DFT results

DFT (LDA) gives polar orthorhombic (Pca21) HfO2 with Ti on 6.25% of the cation sites (biaxially strained (-3%) (001) film, single Hf30Ti2O64 SQS, coherent polarization reversal through the tetragonal structure) (remark: not checked against measurements; the tetragonal structure is no minimum here, so the path may pass by others) a ferroelectric switching barrier of 86.7 meV per formula unit, a relative energy of the reversed state (initial state = 0, dopants not redistributed) of 2.1 meV per formula unit and a switched charge density along c divided by two (Ps) of 66.6 μC cm⁻².
DFT (LDA) predicts that wurtzite AlN with Gd on 8.33% of the cation sites ((0001) film at -1% biaxial strain, one quasi-random Al44Gd4N48 cell, lowest unconstrained path found for polarization reversal in 48 formula units) (remark: not checked against measurements) has a ferroelectric switching barrier of 75.7 meV per formula unit.
DFT (r2SCAN) gives polar orthorhombic (Pca21) ZrO2 with Ce on 6.25% of the cation sites (biaxially strained (0%) (001) film, single Zr30Ce2O64 SQS, coherent polarization reversal through the tetragonal structure) (remark: not checked against measurements) a ferroelectric switching barrier of 33.7 meV per formula unit, a relative energy of the reversed state (initial state = 0, dopants not redistributed) of 2.6 meV per formula unit and a switched charge density along c divided by two (Ps) of 48.8 μC cm⁻².
HSE06 on r2SCAN+rVV10 geometries predicts that wurtzite AlN containing 8.33 at.% boron relative to total cations ((0001) film, equibiaxial strain -3%, one SQS realization (Al44B4N48), lowest unconstrained path found for polarization switching in 48 f.u.) (remark: not checked against measurements) has a ferroelectric switching barrier of 91.2 meV per formula unit.
DFT-PBEsol predicts that Pca21-phase Hf0.5Zr0.5O2 doped with 3.12% Al and 3.12% Ga (cation-site basis) and containing 1.56% compensating O vacancies (O-site basis) (zero stress, single Hf15Zr15AlGaO63 SQS, lowest-energy unconstrained switching path found, 32 f.u. reversed) (remark: not checked against measurements) has a ferroelectric switching barrier of 30.5 meV per formula unit.
DFT (r2SCAN) gives polar orthorhombic (Pca21) Hf0.5Zr0.5O2 with Ca on 3.12% of the cation sites and compensating vacancies on 1.56% of the O sites ((001) film at -1% biaxial strain, one quasi-random Zr16Hf15CaO63 cell, uniform polarization reversal with the polar and spacer layers swapping roles) (remark: not checked against measurements) a ferroelectric switching barrier of 56.7 meV per formula unit, a relative energy of the reversed state (initial state = 0, dopants not redistributed) of 19.6 meV per formula unit and a switched charge density along c divided by two (Ps) of 50.8 μC cm⁻².
HSE06 on r2SCAN+rVV10 geometries predicts that polar o-ZrO2 co-doped on the cation sublattice with Gd (3.12%) and Nb (3.12%) (zero stress, single Zr30GdNbO64 SQS, lowest-energy unconstrained switching path found, 32 f.u. reversed) (remark: not checked against measurements) has a ferroelectric switching barrier of 30.7 meV per formula unit.
DFT (r2SCAN) predicts that polar o-Hf0.5Zr0.5O2 with 6.25% of the cations replaced by Y and 1.56% of the O sites left vacant as compensation (-1% biaxially strained (111) film, disorder represented by a single Hf15Zr15Y2O63 SQS, concerted polarization flip, polar and spacer layers exchanging roles) (remark: not checked against measurements) has a ferroelectric switching barrier of 48.8 meV per formula unit, a relative energy of the reversed state (initial state = 0, dopants not redistributed) of 18.3 meV per formula unit and a switched charge density along c divided by two (Ps) of 49.0 μC cm⁻².
DFT-PBEsol gives Ca/Si co-substituted wurtzite AlN with cation-site fractions of 8.33% Ca and 8.33% Si ((0001) film, equibiaxial strain 0%, one SQS realization (Al40Ca4Si4N48), lowest unconstrained path found for polarization switching in 48 f.u.) (remark: not checked against measurements) a ferroelectric switching barrier of 76.6 meV per formula unit.
DFT-PBEsol predicts that polar o-HfO2 with 3.12% of the cations replaced by Sr and 1.56% of the O sites left vacant as compensation (-3% biaxially strained (111) film, disorder represented by a single Hf31SrO63 SQS, concerted polarization flip, polar and spacer layers exchanging roles) (remark: not checked against measurements) has a ferroelectric switching barrier of 42.9 meV per formula unit, a relative energy of the reversed state (initial state = 0, dopants not redistributed) of 37.1 meV per formula unit and a switched charge density along c divided by two (Ps) of 52.2 μC cm⁻².
DFT (r2SCAN) predicts that wurtzite GaN containing 16.7 at.% boron relative to total cations (uniform switching path through layered-hexagonal, (0001) film, ε_biax = +1%, one quasirandom Ga40B8N48 cell) (remark: not checked against measurements) has a ferroelectric switching barrier of 379.7 meV per formula unit and a relative energy of the reversed state (initial state = 0, dopants not redistributed) of 1.7 meV per formula unit.
DFT-PBEsol gives polar orthorhombic (Pca21) HfO2 with Ce on 6.25% of the cation sites ((111) film at -3% biaxial strain, one quasi-random Hf30Ce2O64 cell, lowest unconstrained path found for polarization reversal in 32 formula units) (remark: not checked against measurements; the path passes a structure below both polar states; the saddle is unconfirmed) a ferroelectric switching barrier of 14.5 meV per formula unit.
HSE06 on r2SCAN+rVV10 geometries gives wurtzite AlN with In on 33.3% of the cation sites ((0001) film at -2% biaxial strain, one quasi-random Al32In16N48 cell, uniform polarization reversal through the layered hexagonal structure) (remark: not checked against measurements) a ferroelectric switching barrier of 643.4 meV per formula unit.
HSE06 on r2SCAN+rVV10 geometries gives polar orthorhombic (space group No. 29) HfO2 with Si on 6.25% of cation sites, the dopants arranged to fill adjacent cation planes normal to c in turn (zero stress, Hf30Si2O64 supercell, homogeneous switching via Pbcm with O atoms crossing the cation planes) (remark: not checked against measurements) a ferroelectric switching barrier of 239.3 meV per formula unit.
DFT (r2SCAN) predicts that Mg/Ta co-substituted wurtzite AlN with cation-site fractions of 8.33% Mg and 4.17% Ta (zero stress, single Al42Mg4Ta2N48 SQS, lowest-energy unconstrained switching path found, 48 f.u. reversed) (remark: not checked against measurements) has a ferroelectric switching barrier of 80.1 meV per formula unit.
DFT (LDA) predicts that wurtzite GaN ((0001) film at -1% biaxial strain, lowest unconstrained path found for polarization reversal in 48 formula units) (remark: not checked against measurements) has a ferroelectric switching barrier of 135.4 meV per formula unit.
HSE06 on r2SCAN+rVV10 geometries gives wurtzite GaN containing 50 at.% scandium relative to total cations (zero stress, single Ga24Sc24N48 SQS, lowest-energy unconstrained switching path found, 48 f.u. reversed) (remark: not checked against measurements) a ferroelectric switching barrier of 56.8 meV per formula unit.
r2SCAN+rVV10 predicts that Sc-doped wurtzite AlN (16.7% of cations replaced), dopants in full columns along [0001] (stress: 0, cell: Al40Sc8N48, polarization reversal path: lowest found without constraints, formula units switched: 48) (remark: not checked against measurements) has a ferroelectric switching barrier of 81.7 meV per formula unit.
HSE06 on r2SCAN+rVV10 geometries gives polar orthorhombic (Pca21) ZrO2 with Y on 12.5% of the cation sites and compensating vacancies on 3.12% of the O sites, with the dopants filling adjacent cation planes in turn, normal to the polar phase's a axis (stress-free, Zr28Y4O62 cell, lowest unconstrained path found for polarization reversal in 32 formula units) (remark: not checked against measurements; the polar phase is strongly distorted) a ferroelectric switching barrier of 7.9 meV per formula unit.
DFT (r2SCAN) gives polar o-HfO2 with 6.25% of the cations replaced by Al and 1.56% of the O sites left vacant as compensation ((111) film, equibiaxial strain 0%, one SQS realization (Hf30Al2O63), lowest unconstrained path found for polarization switching in 32 f.u.) (remark: not checked against measurements) a ferroelectric switching barrier of 40.8 meV per formula unit.
DFT (LDA) predicts that B-substituted wurtzite AlN (16.7% of all cation sites) with substitution limited to every second c-plane cation layer (stress: 0, cell: Al40B8N48, polarization reversal path: lowest found without constraints, formula units switched: 48) (remark: not checked against measurements) has a ferroelectric switching barrier of 87.2 meV per formula unit.
DFT-PBEsol predicts that polar o-ZrO2 with 3.12% of the cations replaced by Sr and 1.56% of the O sites left vacant as compensation ((111) film, equibiaxial strain -1%, one SQS realization (Zr31SrO63), lowest unconstrained path found for polarization switching in 32 f.u.) (remark: not checked against measurements) has a ferroelectric switching barrier of 32.2 meV per formula unit.
DFT (r2SCAN) gives wurtzite ZnO containing 50 at.% magnesium relative to total cations ((0001) film, equibiaxial strain -2%, one SQS realization (Zn24Mg24O48), lowest unconstrained path found for polarization switching in 48 f.u.) (remark: not checked against measurements) a ferroelectric switching barrier of 60.3 meV per formula unit.
HSE06 on r2SCAN+rVV10 geometries gives polar o-Hf0.5Zr0.5O2 with 6.25% of the cations replaced by Gd and 1.56% of the O sites left vacant as compensation ((111) film, equibiaxial strain +1%, one SQS realization (Hf15Zr15Gd2O63), lowest unconstrained path found for polarization switching in 32 f.u.) (remark: not checked against measurements) a ferroelectric switching barrier of 30.4 meV per formula unit.
HSE06 on r2SCAN+rVV10 geometries predicts that Pca21-phase ZrO2 with tin on 3.12% of its cation sites and charge-uncompensated vacancies on 1.56% of its O sites (fully relaxed, one Zr31SnO63 SQS, uniform shift-across (SA) switching path through Pbcm, O passing through the cation planes) (remark: not checked against measurements) has a ferroelectric switching barrier of 154.3 meV per formula unit.
DFT (r2SCAN) predicts that polar o-Hf0.5Zr0.5O2 with 6.25% of the cations replaced by La and 1.56% of the O sites left vacant as compensation ((111) film, equibiaxial strain +3%, one SQS realization (Hf15Zr15La2O63), lowest unconstrained path found for polarization switching in 32 f.u.) (remark: not checked against measurements) has a ferroelectric switching barrier of 38.0 meV per formula unit.
HSE06 on r2SCAN+rVV10 geometries gives wurtzite Ga0.75Sc0.25N with Al on 33.3% of the cation sites (stress-free, one quasi-random Ga20Al16Sc12N48 cell, lowest unconstrained path found for polarization reversal in 48 formula units) (remark: not checked against measurements) a ferroelectric switching barrier of 81.3 meV per formula unit.
DFT (LDA) gives wurtzite AlN with Sc on 33.3% of the cation sites ((0001) film at 0% biaxial strain, one quasi-random Al32Sc16N48 cell, uniform polarization reversal through the layered hexagonal structure) (remark: not checked against measurements) a ferroelectric switching barrier of 176.7 meV per formula unit and a relative energy of the reversed state (initial state = 0, dopants not redistributed) of 1.3 meV per formula unit.
HSE06 on r2SCAN+rVV10 geometries predicts that polar orthorhombic HfO2 (space group Pca2₁) ((101) film, 0% biaxial strain, homogeneous switching via Pbcm with O crossing the cation planes) (remark: not checked against measurements) has a ferroelectric switching barrier of 201.1 meV per formula unit.
r2SCAN+rVV10 gives wurtzite AlN containing 50 at.% indium relative to total cations (zero stress, single Al24In24N48 SQS, lowest-energy unconstrained switching path found, 48 f.u. reversed) (remark: not checked against measurements) a ferroelectric switching barrier of 95.4 meV per formula unit.
DFT (LDA) predicts that Sc-substituted wurtzite GaN (33.3% of all cation sites) with substitution limited to every second c-plane cation layer (stress: 0, cell: Ga32Sc16N48, polarization reversal path: lowest found without constraints, formula units switched: 48) (remark: not checked against measurements) has a ferroelectric switching barrier of 87.5 meV per formula unit.
HSE06 on r2SCAN+rVV10 geometries gives wurtzite Al0.67Sc0.33N containing 8.33 at.% boron relative to total cations ((0001) film, equibiaxial strain -2%, one SQS realization (Al28Sc16B4N48), lowest unconstrained path found for polarization switching in 48 f.u.) (remark: not checked against measurements) a ferroelectric switching barrier of 46.5 meV per formula unit.